{"compound": "bond-breaking step BH3* → BH2* + H* on boron-precovered iridium (211), 3.7 B nm⁻²", "system": "simulation cell of 1.09 nm² in the surface plane", "method": "rev-vdW-DF2", "remark": "this method missed its lab check on clean surfaces' barriers; an adsorbed state may be short-lived; no saddle was found on the path; the top lies below the separated reactants or products", "proposed-path E_max relative to infinitely separated product adsorbates [eV]": -0.09}
{"compound": "gaseous TiPh(OMe)3", "system": "name: trimethoxo(phenyl)titanium", "method": "r2SCAN-D4//ωB97X-D3(BJ)", "remark": "not checked against measurements", "vertical ionization potential [eV]": 8.22, "adiabatic IE [eV]": 7.60, "adiabatic electron affinity E_ea [eV]": 0.48, "E(neutral) − E(anion) at the anion's equilibrium geometry [eV]": 1.05}